First-principles data

orthorhombic Ni2Co2Pt4Mn (space group Immm, No. 71)
functional: HSE06
remark: doubtful: it includes the strain energy of another functional's geometry
energy of mixing from MnPt4Ni4 and MnPt4Co4 in the I4/mmm structure: -25.26 meV/atom

orthorhombic Ni3CoPt4Mn (space group Imm2, No. 44)
functional: HSE06
remark: doubtful: it includes the strain energy of another functional's geometry
energy of mixing from MnPt4Ni4 and MnPt4Co4 in the I4/mmm structure: -18.55 meV/atom